Simulation summary

Formula, Symmetry, Method, Remark, Excess enthalpy over a mechanical mixture of P-43m Ag3InTiSe4 and P-43m Cu3InTiSe4 [meV/atom]
Cu2AgInTiSe4, P-42m, DFT-HSE06, doubtful: the cell and its end members may not have kept one structure, -17.25